First-principles data

compound & case & theory & remark & result \\
\hline
dissociation of gas-phase TiF$_2$Cl⁺ into TiFCl⁺ and F & - & ωB97M-V//ωB97X-D3(BJ) & not checked against measurements & dissociation energy at 0 K 4.75 eV \\
a-InGaZnO$_4$ (cooling rate 270 K/ps) & Zn atom (bonded to 4 O; to 5 O without the defect; 2.57 Å from the defect) at interstitial H (charge -1; as a hydroxyl; nearest metals Ga at 2.4 Å, In at 2.5 Å, Zn at 2.6 Å, In at 2.7 Å and Zn at 2.7 Å) & HSE06 on r2SCAN geometries & such values missed their lab check; a learned potential made the glass; it may ionize in a larger cell; metals trap two of the electrons, and in HSE06 such forms are almost never as stable as charge +1; includes a lasting rearrangement of the glass & quadrupole coupling C_Q of ⁶⁷Zn 37.9 MHz \\
SiH$_4$ adsorbed on aminated monoclinic HfO$_2$ (001) with surface densities of 3.8 bridging NH$_2$ and 3.8 bridging OH per nm² & molecular adsorption, coverage 0.95 nm⁻² & ωB97M-V//r2SCAN+rVV10 & not checked against measurements; the surface is metastable, as it has a lower form & adsorption energy (negative if bound) -0.38 eV \\
Ni(CH$_3$)Cl* + H* → NiCl* + CH$_4$* on NiAl(110) (Al/Ni termination) & - & r2SCAN+rVV10//rev-vdW-DF2 & the same calculation in rev-vdW-DF2 missed its lab check; the saddle is only one stage's, and another may be higher; DFT didn't follow the whole path & activation barrier from the separately adsorbed reactants 0.48 eV \\
reaction 6 RuSi(s) + Ru3(CO)12(g) → 6 SiO2(s) + 9 Ru(s) + 12 C(s) & - & r2SCAN+rVV10//rev-vdW-DF2 & this method missed its lab check, putting depositions too far uphill & electronic reaction energy -29.82 eV; reaction free energy with each gas at 1 bar (200 °C) -26.29 eV; reaction free energy with each gas at 1 bar (300 °C) -25.62 eV; reaction free energy with each gas at 1 bar (400 °C) -24.93 eV \\
germanium & $\mathrm{Mn_{Ge}}$, total spin moment of 3 μB in the 0 charge state and 4 μB in the -1 charge state & DD-r2SCAN & may be a broken-symmetry spin state; depends on the cell's size; such barriers missed their lab check, and real ones can be far lower & Marcus capture barrier (electron capture at charge 0) 1.29 eV; Marcus capture barrier (hole capture at charge -1) 0.21 eV \\
2×1 reconstruction of Si(100) with one NH$_2$ and one H coadsorbed on each dimer and NH$_2$ at the same end of every dimer in a row & inhibitor layer of aniline (bound by aniline → C6H6N* + H*, opening a bond of the surface), supercell area of 1.18 nm² & HSE06-D3(BJ)//r2SCAN+rVV10 & r2SCAN+rVV10 missed its lab check on layers' densities and losses; this layer may not form & reaction energy per added molecule (from 0 to 0.8 per nm²) -0.74 eV; reaction energy per added molecule (from 0.8 to 1.7 per nm²) -0.94 eV; reaction energy per added molecule (from 1.7 to 2.5 per nm²) -0.64 eV; reaction energy per added molecule (from 2.5 to 3.4 per nm²) -0.01 eV \\
MgCl$_2$(10$\bar{1}$4) facet & reaction Mg(py)2* + 2 Cl* → Mg vacancy + MgCl2(py)2(g) (py = pyridine) at a top Mg atom (originally bonded to 5 Cl), cell area 1.56 nm² & rev-vdW-DF2//r2SCAN+rVV10 & not checked against measurements; a state may be metastable & desorption energy of the etch product 1.96 eV \\
H-free amorphous silicon oxycarbide with 9 at.% C (Si$_{42}$C$_{10}$O$_{64}$ model) & one CH4 molecule, transition-state structure in a ring of 10 Si, 1 C and 9 O atoms at the bottleneck of a single cell, with a closest contact of 2.04 Å (H–O), centered 2.34 Å from the nearest atom in the unperturbed amorphous network & r2SCAN+rVV10 & the glass is a bond-switching model & harmonic wavenumber of the guest with the glass held still (highest mode) 3270 cm-1; harmonic wavenumber of the guest with the glass held still (2nd highest mode) 3170 cm-1; harmonic wavenumber of the guest with the glass held still (3rd highest mode) 3170 cm-1; harmonic wavenumber of the guest with the glass held still (4th highest mode) 3050 cm-1; harmonic wavenumber of the guest with the glass held still (5th highest mode) 1590 cm-1; harmonic wavenumber of the guest with the glass held still (6th highest mode) 1550 cm-1 \\
the coincidence interface of Cu(111) with Mo(110) & matched at 10:8 surface cells, rotated by 5.3°, Mo strained by 0.3% and -1.7% & RPBE & the same calculation in r2SCAN missed its lab check; an idealized interface & work of adhesion 2.85 J/m² \\
hydrogen-covered Si(001)-(2×1) surface, apart from the reaction site, with one carbon atom in the nearest equivalent top-layer site that has no bond to the reaction site & reaction Si2H6(g) → SiH3* + SiH3* (dissociative adsorption) at the two atoms of one dimer (bare Si and bare Si), surface supercell of 2.36 nm² & RPBE//r2SCAN+rVV10 & not checked against measurements & adsorption energy before reaction (negative if bound) 0.14 eV; reaction energy (from the separated reactants to the product) -1.89 eV \\
TiO$_2$ in the rutile structure & (111)-oriented film under -1% biaxial strain, space group C2/m, axes of the ideal rutile cell with a ≤ b, single domain, 0 K, constant strain & r2SCAN+rVV10 with PBEsol's Born charges and ε∞ & this method missed its lab check; undoped rutile TiO2 comes out much too soft & permittivity between fields of ±1 MV/cm (normal to the film) 247; polarization induced by 1 MV/cm (normal to the film) 21.76 μC/cm²; energy density stored at 1 MV/cm (normal to the film) 8.97 J/cm³ \\